First-principles data

Crystal	Case	Functional	d_avg of the bonds involved in the stretching mode [Å]
α-cristobalite SiO2(101) surface with 4.9 single silanol groups per nm²	band of the antisymmetric C-H stretch of CH3 bonded to Si (6 modes per cell) at the reacting site before the step O-SiMe3* + AlCl3 → O-AlCl2* + SiMe3Cl (earlier: SiMe3(NMe2) binds at O-H and loses NMe2 as HNMe2), 1.6 nm² cell	rev-vdW-DF2	1.103